Computed values

[DD-PBE0 on HSE06 geometries] wurtzite gallium mononitride (space group P63mc, hexagonal), pair made of a Mn-for-Ga substitution and a Sc-for-Ga substitution, charge +2, spin 1, about Cs symmetry, nucleus: Ga with 4 N at 1.92 to 2.06 Å, 3.27 Å from the atom with the most spin, mean of 2 alike: CQ(⁶⁹Ga) = 31.6 MHz, net spin within the atom's Voronoi cell = 0.007 electrons